Calculated properties

Na4Ge2Te5 (space group P-1) by r2SCAN+rVV10 => net magnetic moment μ 0.00 μ_B/atom
Sn4As3 (space group R-3m) by r²SCAN => net magnetic moment μ 0.00 μ_B/atom
Lu2WO6 (space group P312) by r²SCAN => net magnetic moment μ 0.00 μ_B/atom
Ba2PrNbO6 (space group P21/c) by r2SCANh (remark: 4f moments left out) => net magnetic moment μ 0.00 μ_B/atom